DFT results

CaPt2Si2 (P4/nmm), (101) surface, ending in half a plane of Ca over PtSi / r2SCAN / E_vac − EF: 3.38 eV
Bi₈Te₃ (R3̄m, No. 166), (0001) face, Bi termination above Bi, Bi, Bi and Bi / r²SCAN+rVV10 / E_vac − EF: 4.11 eV
SmZn2Al2 (I4/mmm), (101) surface, ending in half a plane of Sm over Al / r2SCAN / E_vac − EF: 3.39 eV
wilkmanite (Ni₃Se₄), (201̄) face, Se termination above Ni / r2SCAN / E_vac − EF: 5.56 eV